Simulation summary

1. HfTiMo2Si8 (No. 3): r2SCAN DOS near EF (about ±0.4 eV) 0.316 states/eV per atom
2. Mn5Co6Ga (No. 65): HSEsol (remark: doubtful: the cell isn't fully relaxed) DOS near EF (about ±0.4 eV) 0.344 states/eV per atom, near-EF spin polarization -30.11 %, maximum local spin moment 3.773 Bohr magnetons
3. Ba3Mg6Pt3Ag2Au (No. 42), -1.5% biaxial strain in the (010) plane: PBEsol (remark: doubtful: the average over energy may be far from the value at the Fermi level itself, and can even change the other way) DOS near EF (about ±0.4 eV) 0.434 states/eV per atom
4. Co2Ni3Si10 (No. 71): LDA DOS near EF (about ±0.4 eV) 0.179 states/eV per atom
5. Y2Cu4As5 (No. 139): PBEsol DOS near EF (about ±0.4 eV) 0.302 states/eV per atom, modulus of rigidity (Hill average) 47.59 GPa, VRH Young's modulus 123.6 GPa, elastic constant C11 175.1 GPa, elastic constant C12 57.80 GPa, elastic constant C13 80.79 GPa
6. CrN (No. 139), +2% biaxial strain in the (110) plane, other dimensions held: MVS DOS near EF (about ±0.4 eV) 0.197 states/eV per atom, maximum local spin moment 2.729 Bohr magnetons; vs measured: unstrained CrN (NaCl type): ordered moment 2.4 μB (for Cr, low temperature, neutron diffraction)
7. Ti4CoNi8Al3 (No. 123), at 8 GPa: r2SCAN DOS near EF (about ±0.4 eV) 0.737 states/eV per atom, near-EF spin polarization -1.97 %, maximum local spin moment 2.004 Bohr magnetons
8. ScFeSb (No. 186), spins ferromagnetic: PBEsol DOS near EF (about ±0.4 eV) 0.998 states/eV per atom, near-EF spin polarization -45.53 %, maximum local spin moment 1.510 Bohr magnetons
9. Ta5Nb5Mn2 (Pmm2), Pmm2 order with 34% unlike pairs: PBEsol DOS near EF (about ±0.4 eV) 1.024 states/eV per atom, energy difference ΔE with respect to the Pmmm ordered configuration -2.688 meV/atom
10. Pt6In8Si (R-3): PBEsol DOS near EF (about ±0.4 eV) 0.256 states/eV per atom
11. CoNi2Cu3Al6 (No. 6): r2SCAN DOS near EF (about ±0.4 eV) 0.267 states/eV per atom, near-EF spin polarization -2.61 %, modulus of rigidity (Hill average) 79.33 GPa, VRH Young's modulus 203.6 GPa, maximum local spin moment 0.791 Bohr magnetons, Hill-averaged Poisson ratio 0.283
12. Ni2Ga2S5 (No. 194): rev-vdW-DF2 DOS near EF (about ±0.4 eV) 0.471 states/eV per atom